{"compound": "triclinic Hf₄TaNbSe₆Te₆", "space_group": "P1", "method": "HSE06+D3(BJ)", "remark": "doubtful: it includes the strain energy of another functional's geometry", "ΔH_mix relative to Hf₂TaSe₃Te₃ (Cm) and Hf₂NbSe₃Te₃ (Cm) [meV atom⁻¹]": -0.740}